Computed values

Crystal & System & Functional & Remark & Thermodynamic threshold (T = 0 K) [eV] \\
\hline
gas-phase dissociative ionization e⁻ + SiMe3(OMe) → SiMe2(OMe)⁺ + CH3 + 2 e⁻ & - & PBE0-D3(BJ)//ωB97X-D3(BJ) & not checked against measurements & 9.86 \\
dissociative electron attachment to gas-phase NHF yielding H⁻ and NF & - & r2SCAN-D4//ωB97X-D3(BJ) & not checked against measurements & 2.38 \\
electron-attachment-induced OH loss from gas-phase S(OH)2 giving S(OH)⁻ & - & r2SCAN-D4//ωB97X-D3(BJ) & not checked against measurements & 1.56 \\
the gas-phase dissociative ionization e⁻ + SnFI2 → SnFI + I⁺ + 2 e⁻ & - & PBE0-D3(BJ)//ωB97X-D3(BJ) & not checked against measurements & 11.32 \\
gas-phase ion-pair formation e⁻ + Mo(NCMe) → Mo⁻ + MeCN⁺ + e⁻ & NCMe: acetonitrile & CCSD(T)//ωB97X-D3(BJ) & not checked against measurements & 12.04 \\
gas-phase dissociative ionization e⁻ + MoCpF → MoCp⁺ + F + 2 e⁻ & - & PBE0-D3(BJ)//ωB97X-D3(BJ) & not checked against measurements & 12.17 \\
dissociative attachment process e + CBr2I → Br + CBrI⁻ in the gas phase & - & B2GP-PLYP-D3(BJ)//ωB97X-D3(BJ) & not checked against measurements & 0.35 \\
H⁺ fragment ion production via e⁻ + SeH(SiH3) → Se(SiH3) + H⁺ + 2e⁻ in the gas phase & - & ωB97M-V//ωB97X-D3(BJ) & not checked against measurements & 16.67 \\
the gas-phase dissociative electron attachment e⁻ + InHMe2 → InHMe⁻ + CH3 & - & B2GP-PLYP-D3(BJ)//ωB97X-D3(BJ) & not checked against measurements & 1.42 \\
gas-phase dissociative ionization e⁻ + Ge(OH)(dmamp) → Ge(OH) + dmamp⁺ (rearranged) + 2 e⁻ & dmamp: 1-dimethylamino-2-methyl-2-propoxo & B2GP-PLYP-D3(BJ)//ωB97X-D3(BJ) & not checked against measurements & 9.23 \\
the gas-phase dissociative ionization e⁻ + CoI3 → CoI2 + I⁺ + 2 e⁻ & - & PBE0-D3(BJ)//ωB97X-D3(BJ) & not checked against measurements; includes a large, rough spin-orbit shift & 11.38 \\
gas-phase dissociative electron attachment e⁻ + Mo(NtBu)H2 → Mo(NtBu)H + H⁻ & - & r2SCAN-D4//ωB97X-D3(BJ) & not checked against measurements & 2.06 \\
gas-phase dissociative ionization e⁻ + AlMeCl → AlCl + CH3⁺ + 2 e⁻ & - & CCSD(T)//ωB97X-D3(BJ) & not checked against measurements & 11.22 \\
the gas-phase dissociative ionization e⁻ + Ni(CO)4 → Ni(CO)3 + CO⁺ + 2 e⁻ & - & CCSD(T)//ωB97X-D3(BJ) & not checked against measurements & 15.30 \\
gas-phase dissociative electron attachment e⁻ + Ir(EtCp)(CO)2 → Ir(EtCp)(CO)⁻ + CO & - & PBE0-D3(BJ)//ωB97X-D3(BJ) & not checked against measurements & 1.55 \\
dissociative electron attachment to gas-phase WH2Cl3 yielding H⁻ and WHCl3 & - & PBE0-D3(BJ)//ωB97X-D3(BJ) & not checked against measurements; a structure keeps a stray imaginary mode & 1.55 \\
dissociative electron attachment to gas-phase C2H5I forming CH3⁻ and CH2I & parent molecule: iodoethane & r2SCAN-D4//ωB97X-D3(BJ) & not checked against measurements & 3.57 \\
gas-phase dissociative ionization e⁻ + c-C2H4O → C2H3O (SMILES [CH]1CO1) + H⁺ + 2 e⁻ & parent molecule: ethylene oxide & CCSD(T)//ωB97X-D3(BJ) & - & 18.02 \\
F⁺ fragment ion production via e⁻ + TaFCl2 → TaCl2 + F⁺ + 2e⁻ in the gas phase & - & ωB97M-V//ωB97X-D3(BJ) & not checked against measurements; a ground state's spin is unsure; spin-contaminated & 23.99 \\
gas-phase dissociative electron attachment e⁻ + AlCl(OtBu) → Al(OtBu) + Cl⁻ & - & ωB97M-V//ωB97X-D3(BJ) & not checked against measurements & -0.75 \\
gas-phase dissociative electron attachment e⁻ + CF3CH=CHF → CF3 + CHF=CH⁻ & parent molecule: (E)-1,3,3,3-tetrafluoropropene & ωB97M-V//ωB97X-D3(BJ) & not checked against measurements & 3.27 \\
the gas-phase dissociative ionization e⁻ + MoSF2 → MoF2⁺ + S + 2 e⁻ & - & r2SCAN-D4//ωB97X-D3(BJ) & not checked against measurements & 13.74 \\
electron-impact ion-pair formation from gas-phase SiH(OH) yielding SiH⁺ and OH⁻ & - & B2GP-PLYP-D3(BJ)//ωB97X-D3(BJ) & not checked against measurements & 11.20 \\
e + RuOF2 → O + RuF2+ + 2e (dissociative ionization, gas phase) & - & B2GP-PLYP-D3(BJ)//ωB97X-D3(BJ) & not checked against measurements & 14.84 \\
dissociative attachment process e + W(O)H → H + WO⁻ in the gas phase & - & CCSD(T)//ωB97X-D3(BJ) & not checked against measurements; some of this molecule's thresholds have a large triples correction & 1.64 \\
the gas-phase ion-pair formation e⁻ + GaH3 → GaH2⁺ + H⁻ + e⁻ & - & r2SCAN-D4//ωB97X-D3(BJ) & not checked against measurements & 9.80 \\
the gas-phase dissociative electron attachment e⁻ + RhOF → RhF⁻ + O & - & ωB97M-V//ωB97X-D3(BJ) & not checked against measurements; a ground state's spin is unsure & 2.85 \\
gas-phase dissociative ionization e⁻ + Ru(acac) → Ru⁺ + acac + 2 e⁻ & acac: acetylacetonato & CCSD(T)//ωB97X-D3(BJ) & not checked against measurements; a large triples correction; a ground state's spin is unsure; an atom's spin-orbit lowering may be too small & 10.53 \\
gas-phase dissociative electron attachment e⁻ + Pd(allyl) → Pd⁻ + allyl & - & PBE0-D3(BJ)//ωB97X-D3(BJ) & not checked against measurements & 1.11 \\
gas-phase dissociative ionization e⁻ + SiF2(NHMe) → SiF(NHMe) + F⁺ + 2 e⁻ & - & ωB97M-V//ωB97X-D3(BJ) & not checked against measurements & 21.75 \\
InCl2 + rearranged OCH2CF3⁺ + 2e⁻ channel in the electron ionization of gas-phase InCl2(OCH2CF3) & - & ωB97M-V//ωB97X-D3(BJ) & not checked against measurements & 10.93 \\
the gas-phase dissociative electron attachment e⁻ + HN3 → N2H⁻ (as loosely held pieces) + N & parent molecule: hydrazoic acid & B2GP-PLYP-D3(BJ)//ωB97X-D3(BJ) & not checked against measurements & 3.48 \\